{"formula": "In2Ga4As3Sb3", "sg": "P31m, trigonal", "case": "lead replacing indium (Pb_In), 1 out of 6", "xc": "PBEsol+D3(BJ)", "calculated gap between filled and empty levels [eV]": 0.000}
{"formula": "Sr2RhPd3In4", "sg": "C222, orthorhombic", "case": "cadmium replacing indium (Cd_In) (site 2 of 3), 1 out of 12", "xc": "mBEEF", "remark": "doubtful: it includes the strain energy of another functional's geometry", "substitution energy [eV]": 0.46}
{"formula": "Mg2CuTeO6", "sg": "P1, triclinic", "xc": "r2SCAN", "lattice constant a [Å]": 5.014, "lattice constant b [Å]": 5.212, "lattice constant c [Å]": 5.339}
{"formula": "ScHfPt4In2", "sg": "P-6m2", "case": "W substituting for Hf, 1 in 4", "xc": "rev-vdW-DF2", "remark": "doubtful: it includes the strain energy of another functional's geometry", "substitution energy [eV]": 3.43}
{"formula": "Pd2P", "sg": "Cmc21", "case": "(010) surface, 8.3 Å film", "xc": "BEEF-vdW", "remark": "doubtful: it includes the strain energy of another functional's geometry", "surface energy [J/m²]": 0.98}
{"formula": "rock-salt MgSe", "sg": "Fm-3m", "case": "Si substituting for Mg, 1 in 27", "xc": "HSE06", "lattice constant a [Å]": 5.458, "mean distance from the doped site to its 6 nearest neighbours [Å]": 2.729, "change in volume per atom [%]": 0.112}
{"formula": "InGaSTe", "case": "isolated sheet", "xc": "TASK", "remark": "doubtful", "electron affinity [eV]": 4.23}
{"formula": "FeRh5Ga4", "sg": "P4/mmm, tetragonal", "case": "(110) facet, 8.4-Å-thick slab", "xc": "r2SCAN", "work function [eV]": 4.88}
{"formula": "MoRhP", "sg": "Pnma, orthorhombic", "case": "neutral vacancy on the rhodium sublattice (V_Rh), supercell size: 24 atoms, reference: pure elements", "xc": "PET-MAD-S 1.6 (machine-learned potential)", "formation energy [eV]": 1.96}
{"formula": "PbCd3Se2Te2", "sg": "Amm2", "xc": "r2SCAN", "volume [Å³ per atom]": 32.7}
{"formula": "In2GaAlSe6", "sg": "C2/c", "case": "(001) surface, 10.5 Å film", "xc": "HSE06", "ionization potential [eV]": 6.54}
{"formula": "Hf4AuZnC2", "sg": "P-6m2, hexagonal", "xc": "PBEsol", "volume [Å³ per atom]": 16.0}